NaNiIO$_6$ (P312) / r²SCAN + SOC (remark: The holes are so heavy that they may hop rather than move in bands, which the calculation assumes) / S$_{undoped}$(900 K) with DOS scattering: -291 uV/K
CuBSe2 (Pna21) / r²SCAN / square root of the per-axis mean-square displacement (MSD) of Cu at 0 K: 0.048 Å / square root of the per-axis mean-square displacement (MSD) of B at 0 K: 0.059 Å / square root of the per-axis mean-square displacement (MSD) of Se at 0 K: 0.037 Å
K$_2$Au$_2$SnS$_4$ (potassium gold tin sulfide) (P-1), electrons in the conduction band / r²SCAN + SOC / maximum S²σ/τ at room temperature: 3.6 ×10¹⁰ W/(m K² s) / maximum S²σ/τ at 600 K: 9.4 ×10¹⁰ W/(m K² s) / maximum S²σ/τ at 900 K: 15 ×10¹⁰ W/(m K² s)
RbEuSiS4 (P212121), at 300 K / r²SCAN+rVV10 / phonon frequency at 50% of cumulative κ$_{lat}$ (grain size 100 nm): 31 cm⁻¹ / phonon frequency at 90% of cumulative κ$_{lat}$ (grain size 100 nm): 71 cm⁻¹
Bi$_2$CuFeO$_6$ (bismuth copper iron oxide) (R3) / r²SCAN+U and HSE06 / maximum TSM electromechanical coupling k²: 21.5 % / thin-film piezo coefficient e31f (max.): 2.71 C/m² / maximum piezoelectric energy-harvesting figure of merit (FOM): 12.7 GPa
Zn2Sn3O8 (P63mc) / r²SCAN (remark: signs depend on the cell's orientation) / electro-optic tensor element r$_{33}$: 1.28 pm/V / electro-optic tensor element r$_{51}$: -0.59 pm/V / electro-optic tensor element r$_{13}$: -0.50 pm/V
SrHfO3 (P4/mbm), electrons / HSE06 + SOC / S (900 K, doping 1e+18 cm⁻³): -617 uV/K / S (900 K, doping 1e+19 cm⁻³): -420 uV/K / S (900 K, doping 1e+20 cm⁻³): -235 uV/K / S (900 K, doping 1e+21 cm⁻³): -91 uV/K
Cu$_2$InBSe$_4$ (I-4), valence-band holes / HSE06 + SOC / S (300 K, doping 1e+18 cm⁻³): 517 uV/K / S (300 K, doping 1e+19 cm⁻³): 328 uV/K / S (300 K, doping 1e+20 cm⁻³): 166 uV/K / S (300 K, doping 1e+21 cm⁻³): 70 uV/K
Ba$_5$Ga$_6$O$_{14}$ (barium gallium oxide) (Cmc2$_1$) / r²SCAN / ν of the strongest IR band: 587 cm⁻¹ / highest infrared intensity among the vibrational modes: 1745 km/mol / combined IR intensity of all vibrational modes: 14339 km/mol / frequency of the highest polar LO mode: 755 cm⁻¹
SiO$_2$ (C222) / r²SCAN (remark: signs depend on the cell's orientation) / linear electrooptic coefficient r41 (electronic only): 0.04 pm/V / linear electrooptic coefficient r63 (electronic only): 0.04 pm/V / linear electrooptic coefficient r52 (electronic only): 0.04 pm/V
NiRhAsO6 (P-31c), at 300 K / r²SCAN+U / frequency ω at which the normalized cumulative κ$_L$ reaches 50%: 84 cm⁻¹ / frequency ω at which the normalized cumulative κ$_L$ reaches 90%: 205 cm⁻¹
La$_2$Ti$_2$O$_7$ (lanthanum titanium oxide) (C2/m) / r²SCAN / effective longitudinal optical phonon frequency: 68 meV
BaYCuTe3 (Cmcm) / r²SCAN and r²SCAN+rVV10 / frequency of the highest polar LO mode: 200 cm⁻¹
AgAsS$_2$ (R-3), electrons in the conduction band / HSE06 + SOC / S (600 K, doping 1e+18 cm⁻³): -708 uV/K / S (600 K, doping 1e+19 cm⁻³): -510 uV/K / S (600 K, doping 1e+20 cm⁻³): -310 uV/K / S (600 K, doping 1e+21 cm⁻³): -99 uV/K
Mg$_6$GeO$_8$ (Fm-3m) / r²SCAN / minimum germanium–oxygen bond distance d$_{min}$: 1.91 Å / minimum magnesium–oxygen bond distance d$_{min}$: 2.10 Å
ordered Cd$_{0.5}$Zn$_{0.5}$Se$_{0.5}$S$_{0.5}$ (P3m1), valence-band holes / HSE06 + SOC / S (600 K, doping 1e+18 cm⁻³): 599 uV/K / S (600 K, doping 1e+19 cm⁻³): 404 uV/K / S (600 K, doping 1e+20 cm⁻³): 225 uV/K / S (600 K, doping 1e+21 cm⁻³): 94 uV/K